{"compound": "tetragonal SrRh2Ga2", "space_group": "I4/mmm, tetragonal", "system": "pair: Ga Rh", "method": "a learned potential, in random cells that it relaxed and DFT didn't", "chemical ordering energy predicted by a machine learning interatomic potential [meV/atom]": 278}
{"compound": "rhombohedral ScHfC2", "space_group": "R-3m, rhombohedral", "system": "pair: Hf Sc", "method": "a learned potential, in random cells that it relaxed and DFT didn't", "chemical ordering energy predicted by a machine learning interatomic potential [meV/atom]": 7}